A sheet of 3R-MoSe2 [R3m] (2 layers) was studied in HSE06@PBE (remark: doubtful), where its CBM depth below vacuum equals 3.54 eV. The (010) surface of alpha-PbF2 [Pnma] (9.6 Å film) was studied in LDA, where its CBM depth below vacuum equals 2.24 eV.